Computed values

RPBE//rev-vdW-DF2 predicts that the reaction SiHN(CH3)2* → N(CH3)2* + SiH* on Mo(321) (remark: not checked against measurements) has a reaction energy relative to isolated adsorbed species, without coadsorbate interactions of -0.80 eV.
r²SCAN+rVV10//rev-vdW-DF2 predicts that decomposition of surface-bound cyclo[C(C(C)(CH3))CHCHC(CH)CHCH] to adsorbed cyclo[C(C(C)(CH3))CHCHC(C)CHCH] and adsorbed H over Ru(10-11) (remark: not checked against measurements) has a reaction energy relative to isolated adsorbed species, without coadsorbate interactions of -0.23 eV.